Calculated properties

According to r²SCAN, strontium niobium oxynitride (P4mm, #99) has a nearest-neighbour Nb–N distance of 1.80 angstrom, a nearest-neighbour Nb–O distance of 2.02 angstrom and a nearest-neighbour Sr–O distance of 2.62 angstrom. According to r²SCAN, Y2Rh5AgB2 (P4/mbm) has a nearest-neighbour Rh–B distance of 2.21 angstrom, a nearest-neighbour Y–B distance of 2.71 angstrom and a nearest-neighbour Rh–Ag distance of 2.78 angstrom. At the r²SCAN level, CsHgScF6 (P312) shows a nearest-neighbour Sc–F distance of 2.03 angstrom, a nearest-neighbour Hg–F distance of 2.31 angstrom and a nearest-neighbour Cs–F distance of 3.03 angstrom. At the r²SCAN level, FeRh2Pt (Pmm2) shows a nearest-neighbour Fe–Rh distance of 2.63 angstrom, a minimum Rh–Rh interatomic distance of 2.65 angstrom and a nearest-neighbour Fe–Pt distance of 2.68 angstrom. According to r2SCAN+rVV10, Rb2ZnU2S6 (C2/m, #12) has a nearest-neighbour Zn–S distance of 2.37 angstrom, a nearest-neighbour U–S distance of 2.67 angstrom and a nearest-neighbour Rb–S distance of 3.28 angstrom. At the r²SCAN level, Mg3Ag4 (R-3, #148) shows a nearest-neighbour Mg–Ag distance of 2.83 angstrom and a minimum Ag–Ag interatomic distance of 2.85 angstrom. According to r²SCAN, Pd8Au2Ge (C2/m, #12) has a nearest-neighbour Pd–Ge distance of 2.49 angstrom, a minimum Pd–Pd interatomic distance of 2.67 angstrom and a nearest-neighbour Pd–Au distance of 2.71 angstrom. At the r2SCAN+U level, Fe10O9F11 (Pm, #6) shows a nearest-neighbour Fe–O distance of 1.85 angstrom and a nearest-neighbour Fe–F distance of 1.99 angstrom. At the r2SCAN+rVV10 level, FrTbZnSe3 (Cmcm, #63) shows a nearest-neighbour Zn–Se distance of 2.43 angstrom, a nearest-neighbour Tb–Se distance of 2.86 angstrom and a nearest-neighbour Fr–Se distance of 3.67 angstrom. At the r2SCAN+U level, Tl2Ra2Ca2Cu3O10 (Imm2) shows a nearest-neighbour Cu–O distance of 1.94 angstrom, a nearest-neighbour Tl–O distance of 1.99 angstrom, a nearest-neighbour Ca–O distance of 2.47 angstrom and a nearest-neighbour Ra–O distance of 2.80 angstrom. At the r²SCAN level, MgNi15Sn4 (P4/mmm, #123) shows a nearest-neighbour Mg–Ni distance of 2.55 angstrom, a minimum Ni–Ni interatomic distance of 2.55 angstrom and a nearest-neighbour Ni–Sn distance of 2.59 angstrom. At the r2SCAN+U level, RbPuO3 (Pm-3m, #221) shows a nearest-neighbour Pu–O distance of 2.15 angstrom and a nearest-neighbour Rb–O distance of 3.04 angstrom. According to r2SCAN+rVV10, ScIn4Cl7 (C2/m, #12) has a nearest-neighbour Sc–Cl distance of 2.47 angstrom and a nearest-neighbour In–Cl distance of 2.78 angstrom. At the r2SCAN+U+rVV10 level, K3AgCu2Br8 (P-3m1, #164) shows a nearest-neighbour Cu–Br distance of 2.28 angstrom, a nearest-neighbour Ag–Br distance of 2.69 angstrom and a nearest-neighbour K–Br distance of 3.11 angstrom. According to r²SCAN, ScZrIn3 (P2_1/c, #14) has a nearest-neighbour Zr–In distance of 2.94 angstrom, a nearest-neighbour Sc–In distance of 3.03 angstrom and a minimum In–In interatomic distance of 3.07 angstrom. According to r²SCAN, W4MoCr (P4/mmm) has a nearest-neighbour W–Cr distance of 2.66 angstrom and a nearest-neighbour W–Mo distance of 2.72 angstrom. According to r²SCAN, Fr2AgCmF6 (Fm-3m, #225) has a minimum Cm–F interatomic distance of 2.27 angstrom, a nearest-neighbour Ag–F distance of 2.45 angstrom and a nearest-neighbour Fr–F distance of 3.34 angstrom. According to r²SCAN, HfNbSn4 (I4/mcm, #140) has a nearest-neighbour Hf–Nb distance of 2.88 angstrom and a nearest-neighbour Nb–Sn distance of 2.96 angstrom. According to r²SCAN, Ca3Ag4Ga4 (Immm, #71) has a minimum Ga–Ga interatomic distance of 2.54 angstrom, a nearest-neighbour Ag–Ga distance of 2.60 angstrom, a nearest-neighbour Ca–Ag distance of 3.19 angstrom and a nearest-neighbour Ca–Ga distance of 3.22 angstrom. At the r²SCAN level, Zr2Fe3Co (P63/mmc) shows a nearest-neighbour Fe–Co distance of 2.50 angstrom and a nearest-neighbour Zr–Fe distance of 2.91 angstrom. According to r2SCAN+U, Dy5Mn2O12 (C2/m) has a nearest-neighbour Mn–O distance of 1.87 angstrom and a nearest-neighbour Dy–O distance of 2.27 angstrom. At the r²SCAN level, WNi3Rh (P2_1/m, #11) shows a minimum Ni–Ni interatomic distance of 2.49 angstrom, a nearest-neighbour W–Ni distance of 2.49 angstrom and a nearest-neighbour W–Rh distance of 2.57 angstrom. At the r²SCAN level, Pu2Cl3F2 (C2/m, #12) shows a nearest-neighbour Pu–F distance of 2.39 angstrom and a nearest-neighbour Pu–Cl distance of 2.83 angstrom. At the r²SCAN level, EuBN2 (R-3c, #167) shows a nearest-neighbour B–N distance of 1.46 angstrom and a nearest-neighbour Eu–N distance of 2.46 angstrom. According to r2SCAN+rVV10, KSnSe3 (P-1, #2) has a minimum Se–Se interatomic distance of 2.40 angstrom, a nearest-neighbour Sn–Se distance of 2.53 angstrom and a nearest-neighbour K–Se distance of 3.32 angstrom. According to r²SCAN, EuIrGe2 (Cmcm, #63) has a nearest-neighbour Ir–Ge distance of 2.40 angstrom and a nearest-neighbour Eu–Ge distance of 3.25 angstrom. At the r2SCAN+rVV10 level, SrY2Se4 (Cmcm) shows a nearest-neighbour Y–Se distance of 2.77 angstrom and a nearest-neighbour Sr–Se distance of 3.02 angstrom. At the r²SCAN level, La2CuNpS5 (Cmc2_1, #36) shows a nearest-neighbour Cu–S distance of 2.27 angstrom, a nearest-neighbour Np–S distance of 2.74 angstrom and a nearest-neighbour La–S distance of 2.93 angstrom. At the r2SCAN+rVV10 level, Cs2IrCl5F (I4mm, #107) shows a nearest-neighbour Ir–F distance of 1.95 angstrom, a nearest-neighbour Ir–Cl distance of 2.30 angstrom and a nearest-neighbour Cs–Cl distance of 3.54 angstrom. According to r²SCAN, Ca2Rh4ZnSb3 (P-4m2, #115) has a nearest-neighbour Rh–Sb distance of 2.54 angstrom, a nearest-neighbour Rh–Zn distance of 2.57 angstrom and a nearest-neighbour Ca–Rh distance of 3.29 angstrom. At the r2SCAN+rVV10 level, C22H10Br2F4 (P-1, #2) shows a nearest-neighbour C–H distance of 1.08 angstrom, a nearest-neighbour C–F distance of 1.33 angstrom, a minimum C–C interatomic distance of 1.36 angstrom and a nearest-neighbour C–Br distance of 1.87 angstrom. At the r²SCAN level, YMg11Pt (C2/m, #12) shows a nearest-neighbour Mg–Pt distance of 2.79 angstrom, a minimum Mg–Mg interatomic distance of 2.84 angstrom and a nearest-neighbour Y–Mg distance of 3.48 angstrom.